* Sc₂CF₂ (space group P3̄m1, no. 164): rVV10 electron band mass 0.63 m₀
* CoNi3Al2 (space group P4mm): optB88-vdW calculated Eg 0.00 eV
* calcium rhodium zinc oxide (Ca₂RhZnO₆) (space group C2/m, no. 12): DFT-r2SCAN unit cell dimension a 9.412 Å, cell length b 5.443 Å, unit-cell parameter c 5.517 Å, mass density 4.942 g/cm3, mean NN distance 2.015 Å, β angle of the conventional unit cell 125.0 degrees
* Al₃Mo₅ intermetallic (space group Imm2, no. 44): DFT-PBEsol mean density of states in a window of roughly ±0.2 eV centred on EF 0.749 states/eV per atom
* Nb4InGaC2 (space group P-6m2), -2.4% biaxial strain in the (0001) plane: DFT-HSE06 mean density of states in a window of roughly ±0.2 eV centred on EF 0.330 states/eV per atom
* delafossite AgAlO2 (space group R-3m), +0.75% uniaxial strain along [11-20]: DFT-PBEsol median energy of optical excitations 4.843 eV, strain energy 0.453 meV/atom, uniaxial normal stress (compression negative) 2.001 GPa
* C₂H₆N₄Se₂ (space group P2₁/c, no. 14): HSE06+D3 mean radius of the first coordination shell around the selenium site 1.842 Å
* Ga₄Al₃As₃Sb₄ (space group R3m, no. 160): MACE-MPA-0 (machine-learned potential) incompressibility 54 GPa
* Fe₄PtPd intermetallic (space group F4̄3m, no. 216): DFT-PBEsol mean density of states in a window of roughly ±0.2 eV centred on EF 0.734 states/eV per atom, DOS spin polarization near EF -5.90 %, Hill shear modulus 99.52 GPa, Young's modulus E in the Hill approximation 258.3 GPa, stiffness matrix element C11 321.1 GPa, stiffness matrix element C12 158.9 GPa
* WCoCu intermetallic (space group I4mm, no. 107): PET-OMat-S (machine-learned potential) lowest optical phonon frequency at Γ (imaginary shown as negative) 170.3 cm⁻¹
* Al₄SiC₄ (space group P6₃mc, no. 186): r2SCAN-L electron band mass 0.34 m₀
* tin telluride (SnTe₂) (space group P6₃mc, no. 186): r2SCAN+D3(BJ) mass density 6.526 g/cm3, mean NN distance 2.964 Å, unit cell dimension a 4.154 Å, unit-cell parameter c 12.74 Å, mean Sn-site bond distance (CN = 6) 2.966 Å